DFT results

[LDA] ordered Zr0.25Ti0.75O2 [Cmmm, no. 65] (remark: without LO-TO splitting): ω_max(Γ) = 811 1/cm